DFT results

With r²SCAN with HSE06 band edges, we obtain for Mg on Cu's site in CuPdSbS3 (space group P212121) (in the growth that favours it most) (remark: further charges may be stable) a formation energy for E<sub>F</sub> in the middle of the band gap of 0.59 eV.

With r2SCAN meta-GGA, we obtain for the (111) face of Mo<sub>3</sub>Ir (space group #223) (outermost layer 3 Mo, subsurface Ir and, on the other side, outermost layer Ir, subsurface 3 Mo) a mean E<sub>surf</sub> of 3.09 J/m^2 and a half the trace of the mean surface stress tensor (tensile positive) of 0.8 N/m.

Calculations on the (112) face of TbRhIn<sub>5</sub> (space group #123) (outermost layer 2 In, subsurface TbRhIn) with r2SCAN meta-GGA yield a vacuum work function of 4.21 eV.

Calculations on tungsten replacing niobium in Li<sub>8</sub>Nb<sub>2</sub>O<sub>9</sub> (space group #2) (2i site at (0.24, 0.13, 0.64)) with r²SCAN with HSE06 band edges yield an unpaired electron count at charge +1 of 0.00 and an unpaired electron count at charge 0 of 1.

With r2SCAN meta-GGA, we obtain for the (100) surface of theta-CuAl2 (space group I4/mcm) (ending in half a plane of Al over Cu and, on the other side, ending in half a plane of Al over Al) a mean E<sub>surf</sub> of 1.42 J/m^2 and a half the trace of the mean surface stress tensor (tensile positive) of -0.4 N/m.

Calculations on the (110) face of Ho<sub>2</sub>Pd<sub>2</sub>In (space group #127) (outermost layer Ho, subsurface 2 In) with r2SCAN meta-GGA yield a vacuum work function of 3.50 eV.

With r²SCAN with HSE06 band edges, we obtain for La on Hg's site in Cu2HgSiSe4 (space group Pmn21) (in the growth that favours it most) a formation energy for E<sub>F</sub> in the middle of the band gap of 1.28 eV.

With r²SCAN+rVV10, we obtain for the (102) face of SrMnSb<sub>2</sub> (space group #129) (outermost layer MnSb, subsurface Sr) a surface energy γ of 0.65 J/m^2.

With r²SCAN with HSE06 band edges, we obtain for interstitial selenium in CdBe<sub>2</sub>Se<sub>3</sub> (space group #43) (in the growth regime where the defect forms most readily) a formation energy for E<sub>F</sub> in the middle of the band gap of 2.30 eV.

Calculations on the complex formed by carbon replacing aluminum and titanium replacing aluminum in corundum (Al<sub>2</sub>O<sub>3</sub>) with HSE06 hybrid DFT (remark: C_Al–Ti_Al(-4) has rearranged away from the named sites; the host may rearrange around C_Al–Ti_Al(-4); the host may rearrange around C_Al(-3)) yield an association energy for C<sub>Al</sub><sup>3-</sup> + Ti<sub>Al</sub><sup>-</sup> ⇌ (C<sub>Al</sub>-Ti<sub>Al</sub>)<sup>4-</sup> (positive means attraction) of 1.25 eV.

With r2SCAN meta-GGA, we obtain for a neutral C vacancy in Co3GaC (space group Pm-3m) (C-rich) a ΔE<sub>f</sub> without atomic relaxation of 0.43 eV and a total magnetic moment change ΔM of -1.8 Bohr magnetons.

With r2SCAN meta-GGA, we obtain for the (100) surface of Ag4Bi2O5 (space group Pnna) (ending in O over Ag) an O surface-atom displacement along the outward normal, referenced to the slab center of -0.01 Å.

Calculations on the (20-1) face of ordered GeSe<sub>0.5</sub>S<sub>1.5</sub> (space group #8) (outermost layer S, subsurface Se and, on the other side, outermost layer S, subsurface S and 2 Ge) with r²SCAN+rVV10 yield a mean E<sub>surf</sub> of 0.12 J/m^2 and a half the trace of the mean surface stress tensor (tensile positive) of -0.1 N/m.

Calculations on Ge on C's site next to Sn on C's site in C (space group Fd-3m) with HSE06 hybrid DFT (remark: Ge_C–Sn_C(+2) may not be converged; Ge_C–Sn_C(+1) may not be converged) yield a (2+/+) thermodynamic transition level above the valence band edge of 0.40 eV and a (2+/+) thermodynamic transition level below the conduction band edge of 4.91 eV.

With r2SCAN meta-GGA, we obtain for a random mixed crystal of Zr<sub>2</sub>Si<sub>0.75</sub>Ir<sub>0.25</sub> (space group #140) a mixing energy of 38.4 meV atom⁻¹, a mixing enthalpy interaction parameter of 0.614 eV per shared site, a net spin moment m<sub>s</sub> of 0.00 μB per atom, a density ρ of 7.12 g/cm^3 and a relative volume of mixing ΔV<sub>mix</sub>/V<sub>Vegard</sub> of -0.5 %.

With r2SCAN meta-GGA, we obtain for LaY<sub>3</sub>S<sub>6</sub> (space group #11) an atomic volume of 24.1 A^3/atom.

Calculations on zirconium replacing terbium in Tb<sub>2</sub>S<sub>3</sub> (space group #62) (Wyckoff position 4c at (0.01, 0.25, 0.19), growth conditions giving the defect its lowest formation energy) with r²SCAN with HSE06 band edges yield an E<sub>form</sub> at the VBM (q = +1) of -1.27 eV and an E<sub>form</sub> at the VBM (q = 0) of 0.04 eV.

Calculations on interstitial O in TeO3 (space group R-3c) (in equilibrium with the phases into which the crystal would decompose) with r²SCAN with HSE06 band edges yield a formation energy for E<sub>F</sub> in the middle of the band gap of 2.79 eV.

Calculations on interstitial Sr in SrCa2P2 (space group P-3m1) with HSE06 hybrid DFT (remark: further charges may be stable) yield a (2+/+) thermodynamic transition level above the valence band edge of 2.07 eV, a (2+/+) thermodynamic transition level below the conduction band edge of 0.25 eV, a (+/0) thermodynamic transition level above the valence band edge of 2.26 eV and a (+/0) thermodynamic transition level below the conduction band edge of 0.06 eV.

Calculations on tin replacing bismuth in rhombohedral double perovskite Ba<sub>2</sub>BiSbO<sub>6</sub> with DD-RSH-CAM yield a (+/-) thermodynamic transition level above the valence band edge of 2.51 eV and a (+/-) thermodynamic transition level below the conduction band edge of 1.03 eV.

With r²SCAN+rVV10 with HSE06 band edges, we obtain for interstitial tellurium in CdZn<sub>2</sub>Te<sub>3</sub> (space group #9) an emission FWHM at 300 K for electron capture in charge state +1 of 0.24 eV.

Calculations on the (001) surface of PbZrO3 (space group Pbam) (ending in 2 O over 2 Zr, from the bulk band edges) with HSE06 hybrid DFT yield a conduction band minimum below the vacuum level of 1.83 eV.

Calculations on the (001) face of C<sub>12</sub>H<sub>14</sub>O<sub>16</sub>Zn<sub>3</sub> (space group #2) (outermost layer HO, subsurface O, from the bulk band edges) with r²SCAN+rVV10 yield a conduction band minimum below the vacuum level of 1.93 eV.

With HSE06 hybrid DFT, we obtain for a magnesium vacancy defect in ordered Mg<sub>0.25</sub>Hg<sub>0.25</sub>Cd<sub>0.5</sub>Se (space group #121) a (2+/0) thermodynamic transition level above the valence band edge of 0.60 eV, a (2+/0) thermodynamic transition level below the conduction band edge of 1.00 eV, a (0/2-) thermodynamic transition level above the valence band edge of 1.02 eV and a (0/2-) thermodynamic transition level below the conduction band edge of 0.58 eV.

With r²SCAN+U, we obtain for the (110) face of BaNi(SO<sub>4</sub>)<sub>2</sub> (space group #12) (outermost layer O, subsurface S, O and 2 O, from the bulk band edges) a conduction band minimum below the vacuum level of 4.63 eV.

With HSE06 hybrid DFT, we obtain for interstitial H in GaAlSb2 (space group I-42d) a (+/-) thermodynamic transition level above the valence band edge of 0.55 eV and a (+/-) thermodynamic transition level below the conduction band edge of 0.86 eV.

With r²SCAN+rVV10 with HSE06 band edges, we obtain for oxygen replacing arsenic in Ga<sub>5</sub>As<sub>3</sub>Se<sub>3</sub> (space group #25) (Wyckoff position 1c at (0.5, 0, 0.25), growth conditions giving the defect its lowest formation energy) an E<sub>form</sub> at the VBM (q = +1) of 1.69 eV, an E<sub>form</sub> at the VBM (q = 0) of 2.45 eV and an E<sub>form</sub> at the VBM (q = -1) of 2.93 eV.

With r²SCAN+rVV10 with HSE06 band edges, we obtain for Br on Se's site in Bi4(P2Se6)3 (space group P-1) (site 2i at 0.17 0.78 0.3, in the growth that favours it most) a formation energy for E<sub>F</sub> in the middle of the band gap of 0.80 eV.

With r²SCAN with HSE06 band edges, we obtain for a hydrogen interstitial in Sr<sub>2</sub>Sn (space group #62) (remark: further charges may be stable) a (+/-) thermodynamic transition level above the valence band edge of 0.05 eV and a (+/-) thermodynamic transition level below the conduction band edge of 0.54 eV.

With HSE06 hybrid DFT, we obtain for the (001) surface of Ag3TaTe2Se2 (space group Cmm2) (ending in half a plane of Ag over 2 Se, from the bulk band edges) an ionization potential of 4.45 eV.

Calculations on Ca<sub>2</sub>FeRhO<sub>6</sub> (space group #2) with r2SCAN meta-GGA yield a Fe–O nearest-neighbor distance of 1.88 Å, a Rh–O nearest-neighbor distance of 1.95 Å and a Ca–O nearest-neighbor distance of 2.28 Å.

Calculations on S<sub>i</sub> migration in Sb<sub>2</sub>S<sub>3</sub> (space group #12) (path: the easiest) with HSE06 on a learned potential's paths yield a migration energy barrier of 0.55 eV.